formula & case & method & remark & transition-state energy relative to the isolated neutral dangling bond and gas-phase HCl [eV] \\
\hline
dangling bond of Si3≡Si• type near the Si(001)/HfO$_2$ interface & 0.6 Å into the Si from interface 1, the upper (001) face of Si against HfO2, total charge 0, reaction: Si• + HCl → Si-Cl + H & r2SCAN+rVV10 & one path at one site in one model; the bonds that change differ from those named; the released atom ends up bonded, not free; more than one step, with one saddle converged; not checked against measurements & 0.78 \\